Simulation summary

Crystal	Space group	Theory	Calculated VBM–CBM gap [eV]
TaVSi	P4/nmm	HSE06 hybrid DFT	0.00